DFT results

HSE06 run on monoclinic Ga7BN8 in Cm finished: net magnetic moment μ = 0.00 Bohr magnetons per atom
r2SCAN+rVV10 run on monoclinic Li4Ca3Si2N6 in C2/c, (1 0 -1) face finished: E_surf = 0.89 J/m^2
r²SCAN run on Nd2Hf2O7 in Fd-3m finished: atomic volume = 13.8 Å3/atom
PBEsol run on MoZn in Cmme finished: ΔHf = 0.08 eV per atom